Within r2SCAN, (111) cleavage through a layer of substitutional Pb on Al sites in aluminium in Fm-3m (1 Pb per 4 primitive in-plane unit cells (planar density 3.63 × 10¹⁴ cm⁻²), electrically neutral cell, fracture plane between layers 2.30 Å apart, Pb inside the crystal before fracture) (remark: estimated from the stress that remains) is found to have an expansion perpendicular to the sheet of 0.37 Å.